With PBEsol, we obtain for zinc-blende CdS in F-43m an a-axis lattice constant of 5.834 angstrom, a volumetric mass density of 4.832 g/cm³, an avg. NN distance r_NN of 2.526 angstrom and an average distance d_avg from Cd to the 4 nearest atoms of 2.526 angstrom. Experimentally, it has a = 5.82 Å (zincblende, 300 K) and a density of 4.82 g/cm³ (cubic).